Q: What does DFT (r2SCAN) give for an O atom (neighbours Ga at 1.86 Å (which has 3 O), Zn at 1.93 Å (5 O), Zn at 1.99 Å (4 O); 3.92 Å from the defect) at an O vacancy holding one H (charge 0; as H on metal; the missing O was bonded to 2 Ga and 2 Zn; nearest metals Ga at 1.8 Å, Ga at 2.1 Å, Zn at 2.5 Å, Zn at 2.9 Å and Zn at 2.9 Å) in In-Ga-Zn oxide (amorphous, 1:3:6 metal atomic ratio) (remark: not checked against measurements; a learned potential made the glass; this form is never the stable one in HSE06)?
A: The A_iso(¹⁷O) is -65.4 MHz, the ¹⁷O HFC tensor principal value of least magnitude is -50.6 MHz, the intermediate-magnitude ¹⁷O A-tensor principal component is -50.9 MHz and the oxygen-17 principal hyperfine parameter A of largest magnitude is -94.7 MHz.

Task: estimate the optB86b-vdW on r2SCAN geometries result for Ir incorporated on the Ru sublattice in RuSi (ruthenium monosilicide) in Pm-3m (remark: not checked against measurements).
Answer: solution energy of Ir relative to bulk Ir and bulk Ru 0.48 eV

Task: estimate the hybrid DFT (HSE06) result for the Al-Al pair (Al_Zr–Al_Zr) in monoclinic zirconium(IV) oxide (charge -1, spin 1/2, about C1 symmetry, nucleus: Zr with 7 O at 2.09 to 2.25 Å, 4.0 Å from the atom with the most spin) (remark: this charge is never the stable one; the isotropic part is numerically unsure by about 3 MHz; the isotropic part lacks core polarization).
Answer: a_iso(⁹¹Zr) -0.47 MHz

Task: estimate the LC-ωPBE-D3(BJ)/SMD//B3LYP-D4 result for the Si-Si cleavage reaction between F⁻(aq) and the SiH(SiH₃)₂-SiH₃ cluster model of silicon (1 extra explicit H2O, 1 M etchant, associative mechanism) (remark: this method missed its lab check; with so few waters the barrier may be far off).
Answer: Δ‡G at 25 °C (greatest increase from the reactants or any preceding local minimum) 97.0 kJ/mol and log10 k (Eyring, per bond, k in s⁻¹, 25 °C, 1 M etchant) -4.2